Calculations on the reaction O-SiMe(NMe2)2* + H2O → O-SiMe(NMe2)(OH)* + HNMe2 (co-reactant's ligand exchange; following O-H* + SiMe(NMe2)3 → O-SiMe(NMe2)2* + HNMe2; the grafted Si is bonded to one O of the surface) on (101)-oriented alpha-cristobalite SiO2 with a silanol number of 4.9 OH/nm2 (all single silanols) (1.63 nm² surface cell) with RPBE//r²SCAN+rVV10 (remark: r2SCAN+rVV10 missed its lab check on barriers; a higher saddle may lie on the way) yield an E(TS) − E(adsorbed reactants) of 1.08 eV, a relative energy of the TS (separated reactants = 0) of 0.75 eV and an activation energy of the back reaction from an intermediate of 0.12 eV. With RPBE//r²SCAN+rVV10, we obtain for the reaction GeH4(g) → GeH3* + H* (dissociative adsorption; GeH3 goes to the Al atom and H to the N atom) at two top atoms that face each other across a trough (bare Al and bare N) on clean AlN (10-10) (surface cell area 1.23 nm²) (remark: r2SCAN+rVV10 missed its lab check on barriers) a surface reaction barrier from the adsorbed reactant, E_act of 0.40 eV, a saddle-point energy relative to the separated reactants of 0.33 eV and a reverse activation barrier Ea(rev) of 1.70 eV. With r²SCAN+rVV10, we obtain for the reaction GeH4(g) → GeH3* + H* (dissociative adsorption; GeH3 goes to the In rest atom and H to the In adatom) at an adatom and the nearest rest atom (bare In and bare In) on InN (0001) surface, 2×2, In adatoms, otherwise adsorbate-free (surface cell area 1.30 nm²) (remark: this method missed its lab check on barriers; its electronic state is in doubt; the path was followed in a higher electronic state; the surface has already gained unpaired spins) a surface reaction barrier from the adsorbed reactant, E_act of 0.61 eV and an overall energy barrier (largest rise from any state to a later one) of 0.61 eV. Calculations on the reaction Fe(CO)5 → Fe(CO)4* + CO (neutral ligand's displacement) on β-Si3N4 (0001) surface with NH2 and NH densities of 6.0 and 6.0 nm⁻², respectively (surface cell area 1.50 nm²) with ωB97M-V//r²SCAN+rVV10 (remark: not checked against measurements) yield a surface reaction barrier from the adsorbed reactant, E_act of 1.65 eV, a saddle-point energy relative to the separated reactants of 1.19 eV, an Ea,rev (from adsorbed products) of 0.85 eV and a maximum uphill energy along the full pathway through desorption, from any state to any later one of 1.65 eV. With RPBE//r²SCAN+rVV10, we obtain for the reaction O-TaCl4* + H2O → O-TaCl3(OH)* + HCl (co-reactant's ligand exchange; following O-H* + TaCl5 → O-TaCl4* + HCl; the grafted Ta is bonded to two O of the surface) on hydroxylated monoclinic HfO2(001), with 7.6 bridging OH per nm² (1.06 nm² surface cell) (remark: r2SCAN+rVV10 missed its lab check on barriers; a higher saddle may lie on the way; the barrier may be largely the molecule's release from another site) an E(TS) − E(adsorbed reactants) of 0.77 eV, a relative energy of the TS (separated reactants = 0) of 0.26 eV and an activation energy of the back reaction from an intermediate of 0.32 eV. With HSE06-D3(BJ)//r²SCAN+rVV10, we obtain for the reaction O-H* + O-Ti(OiPr)3* → (O)2Ti(OiPr)2* + iPrOH (later ligand exchange; following O-H* + Ti(OiPr)4 → O-Ti(OiPr)3* + iPrOH; the grafted Ti is bonded to two O and one OH of the surface) on amorphous Ta2O5 with 4.7×10¹⁴ OH/cm² (surface cell area 1.27 nm²) (remark: r2SCAN+rVV10 missed its lab check on barriers; one patch of a glass that a learned potential made) an Ea from the start of the path of 0.23 eV and an Ea,rev (from adsorbed products) of 0.20 eV. Calculations on the etch step (*C)2(*CH)CH + HCl(g) → (*C)2CHCl + *CH2 (HCl breaking the C-C dimer bond) on mono-H-terminated diamond(100)-(2×1) with one H per dimer atom (1.01 nm² supercell) with HSE06-D3(BJ)//r²SCAN+rVV10 with a ωB97M-V cluster correction (remark: r2SCAN+rVV10 missed its lab check on barriers; a higher saddle may lie on the way; the saddle covers only a later part of the step) yield an E(TS) − E(adsorbed reactants) of 2.34 eV, a relative TS energy (separated reactants = 0) of 2.18 eV and an overall energy barrier (largest rise from any state to a later one) of 2.34 eV. With HSE06-D3(BJ)//r²SCAN+rVV10, we obtain for the ligand transfer F* + HI → I* + HF, which hands I to a top Al atom (originally bonded to 5 F) on α-AlF3(01-12), 5c site (surface unit cell of 1.92 nm²) (remark: r2SCAN+rVV10 missed its lab check on barriers; a lower path may exist; no saddle was found) a forward activation barrier starting from the adsorbed reactant of 1.18 eV. With rev-vdW-DF2//r²SCAN+rVV10, we obtain for the reaction SnH3* + H* → SnH2* + H2(g) (elimination from an adsorbed fragment; the group's H leaves with the other site's H) at the two atoms of one dimer (Si-SnH3 and Si-H) on (001)-oriented Si with an otherwise H-saturated 2×1 surface reconstruction (2.36 nm² surface cell) (remark: not checked against measurements; its electronic state is in doubt) a reaction barrier of 1.89 eV and a maximum rise in energy from any state to a later one on the full reaction and desorption profile of 1.96 eV. Calculations on the ligand transfer O* + COF2 → O-COF* + F*, which hands F to a top Y atom (originally bonded to 5 O) on bare bixbyite Y2O3(111) (1.94 nm² cell) with RPBE//r²SCAN+rVV10 (remark: not checked against measurements; a higher saddle may lie on the way; the saddle covers only a later part of the step) yield a forward activation barrier starting from the adsorbed reactant of 0.56 eV and a transition-state energy vs. reactants at infinite separation of -0.60 eV. With HSE06-D3(BJ)//r²SCAN+rVV10, we obtain for the etch step (*Si)GeCl3 + Cl(g) → *Si• + GeCl4(g) (Cl• breaking the last Ge-Si back bond, from the Ge side; once the site has reacted with 2 Cl2) on Si0.5Ge0.5(100)-(2×1), with one Cl on each dimer atom (at a site where one Ge atom starts bonded to Cl at 2.17, Cl at 2.18, Cl at 2.19, Si at 2.53 Å, 1.22 nm² cell) (remark: this method missed its lab check on barriers; a lower path may exist; includes the strain of a crowded layer; one random arrangement of the alloy; semilocal DFT tends to lower or remove radicals' barriers) a forward activation barrier starting from the adsorbed reactant of 0.57 eV, a reverse activation barrier relative to the adsorbed products of 4.20 eV and an effective activation energy Ea,eff (largest uphill climb from any state to a later one, desorption included) of 0.57 eV. With r²SCAN+rVV10, we obtain for the etch step (*Ge)SiI3 + I(g) → *Ge• + SiI4(g) (I• breaking the last Si-Ge back bond, from the Si side) on Ge(111) whose top-layer Ge atoms each carry one H (surface unit cell of 1.25 nm²) (remark: this method missed its lab check on barriers; a barrierless path may exist; semilocal DFT tends to lower or remove radicals' barriers) a forward activation barrier starting from the adsorbed reactant of 0.56 eV and an effective activation energy Ea,eff (largest uphill climb from any state to a later one, desorption included) of 0.56 eV. Calculations on the reaction C2H5* → H* + C2H4(g) (β-hydride elimination; the group's β H atom goes to a surface Sb atom that is bonded to its site) at two bonded surface atoms (Al-C2H5 and bare Sb) on otherwise clean AlSb(110) surface (surface cell area 1.61 nm²) with HSE06-D3(BJ)//r²SCAN+rVV10 (remark: not checked against measurements) yield an activation energy barrier (Ea) of 1.85 eV, an Ea,rev (from adsorbed products) of 0.45 eV and a maximum uphill energy along the full pathway through desorption, from any state to any later one of 2.19 eV. Calculations on the ligand transfer F* + SnCl4 → Cl* + SnFCl3, which hands Cl to a top In atom (originally bonded to 3 O and 3 F) on fluorinated bixbyite In2O3(111) with 3.4 F/nm² (surface unit cell of 1.78 nm²) with r²SCAN+rVV10 (remark: this method missed its lab check on barriers; a higher saddle may lie on the way; the barrier may be largely the molecule's release from another site; the reagent may bind far more strongly at the surface's O) yield a forward activation barrier starting from the adsorbed reactant of 1.35 eV and an effective activation energy Ea,eff (largest uphill climb from any state to a later one, desorption included) of 2.00 eV. Calculations on the reaction AlMe3 → AlMe2* + Me* (dissociative adsorption) on bare Re(0001) surface (surface cell area 1.05 nm²) with r²SCAN+rVV10 (remark: this method missed its lab check on barriers) yield a surface reaction barrier from the adsorbed reactant, E_act of 0.07 eV, a saddle-point energy relative to the separated reactants of -2.12 eV, a reverse activation barrier Ea(rev) of 0.38 eV and an overall energy barrier (largest rise from any state to a later one) of 0.07 eV. Calculations on the ligand transfer F* + Al(CH3)3 → CH3* + AlF(CH3)2, which hands CH3 to a top Al atom (originally bonded to 2 O and 2 F; already with 1 CH3 in place of as many F) on fluorinated α-phase Al2O3(0001) with 10.2 F per square nanometre (surface unit cell of 1.37 nm²) with r²SCAN+rVV10 (remark: this method missed its lab check on barriers; a higher saddle may lie on the way; a lower path may exist; the saddle may be that of another motion; the starting surface has a lower form) yield a forward activation barrier starting from the adsorbed reactant of 0.83 eV and a transition-state energy vs. reactants at infinite separation of -0.57 eV. With RPBE//r²SCAN+rVV10, we obtain for the ligand transfer O* + COCl2 → O-COCl* + Cl*, which hands Cl to a top Ti atom (originally bonded to 5 O) on bare rutile TiO2(110) (1.15 nm² cell) (remark: not checked against measurements; sensitive to the slab's thickness) a forward activation barrier starting from the adsorbed reactant of 0.88 eV, a transition-state energy vs. reactants at infinite separation of 1.02 eV, a barrier height for the reverse reaction of 1.91 eV and an overall barrier (largest rise from any state to a later one) of 1.02 eV. With ωB97M-V//r²SCAN+rVV10, we obtain for the reaction N2H4(g) + CH3* → N2H3* + CH4(g) (exchange with a surface group; the molecule's H atom bonds to the surface group's C atom, and the rest of the molecule stays on the surface) at a surface Ga atom on otherwise clean GaN(10-10) surface (N-H at a neighbouring site, 1.32 nm² periodic surface cell) (remark: not checked against measurements) a surface reaction barrier from the adsorbed reactant, E_act of 2.16 eV, a saddle-point energy relative to the separated reactants of 0.04 eV and an Ea,rev (from adsorbed products) of 0.92 eV. With RPBE//r²SCAN+rVV10, we obtain for the etch step *Ti + *I → TiI(g) (the Ti is an adatom, and takes I from the terrace) on Ti(0001) with 0.8 I per nm² on its terrace (1.19 nm² cell) (remark: not checked against measurements; its electronic state is in doubt; r2SCAN+rVV10's magnetism here may be an artefact) a forward activation energy of 0.06 eV and a reverse activation barrier relative to the adsorbed products of 0.15 eV. Calculations on the reaction Si-O + NH3 → Si-NH2 + H-O of one molecule with one Si-O bond in amorphous CaMgSi2O6 (at one 1.68 Å bond picked as typical, with the attacked Si bonded to 4 O, and the leaving O to 2 Si and 1 Mg at angles of 96° and 126° to the bond) with PBE0-D3(BJ) on r²SCAN+rVV10 geometries (remark: barely checked against measurements; a learned potential made the glass; other bonds change too; probably about 0.2 eV too low, to judge by coupled cluster on molecules; the search is unsure in glasses with a metal; includes the molecule's move from another atom, where it may react more easily) yield a barrier height from the molecule's lowest-energy configuration adjacent to the bond of 1.04 eV. Calculations on the etch step *GaF + F2(g) → *GaF-F + F (on 1 As), where F is shared with Ga (F2 splitting its F-F bond; once the site has reacted with 1 F2) on bare (110) surface of GaAs (1.35 nm² supercell) with HSE06-D3(BJ)//r²SCAN+rVV10 (remark: not checked against measurements; a barrierless path may exist; a higher saddle may lie on the way; a lower path may exist; the molecule first splits at other atoms; the saddle covers only a later part of the step) yield a reaction barrier relative to the initial structure of the pathway of 0.44 eV and a relative TS energy (separated reactants = 0) of -5.20 eV. With r²SCAN+rVV10, we obtain for the reaction O-H* + Ti(NMe2)4 → O-Ti(NMe2)3* + HNMe2 (first ligand exchange) on hexagonal La2O3(0001) hydroxylated to 10.0 OH/nm² (surface cell area 1.20 nm²) (remark: this method missed its lab check on barriers) a surface reaction barrier from the adsorbed reactant, E_act of 0.27 eV, a saddle-point energy relative to the separated reactants of -1.11 eV, an Ea,rev (from adsorbed products) of 0.83 eV and a maximum uphill energy along the full pathway through desorption, from any state to any later one of 0.29 eV. Calculations on the reaction P=O + HCl → P(Cl)-OH of one molecule with one P=O bond in Si28B6P4O75 model of BPSG with three B and two P for every 14 Si (representative site with d(P=O) = 1.45 Å, nearest-neighbour O at 1.45, 1.56, 1.56 and 1.58 Å from the attacked P, =O atom bound to 1 P) with PBE0-D3(BJ) on r²SCAN+rVV10 geometries (remark: barely checked against measurements; the glass is a bond-switching model; probably about 0.2 eV too low, to judge by coupled cluster on molecules) yield a barrier height from the molecule's lowest-energy configuration adjacent to the bond of 1.21 eV. With PBE0-D3(BJ) on r²SCAN+rVV10 geometries, we obtain for the reaction Al-O + HBr → Al-Br + H-O of one molecule with one Al-O bond in Al2SiO5 glass (for the bond that gave the lowest TS in the search) (remark: barely checked against measurements; a learned potential made the glass; probably about 0.2 eV too low, to judge by coupled cluster on molecules; the search is unsure in glasses with a metal; the molecule may have easier ways to react) a barrier height from the molecule's lowest-energy configuration adjacent to the bond of 0.40 eV.